Simulation summary

## Li2ZnScInSe4S (space group Cm)
r²SCAN0 results
remark: doubtful: it includes the strain energy of another functional's geometry
energy of mixing from Li2ZnIn2Se4S and Li2ZnSc2Se4S in the Cm structure: -7.811 meV/atom